Simulation summary

| compound | symmetry | system | functional | remark | surface energy [J/m²] |
|---|---|---|---|---|---|
| CuLiClBr(11-20) surface | P3m1 | 7.8 Å slab | WC | doubtful: it includes the strain energy of another functional's geometry | 0.16 |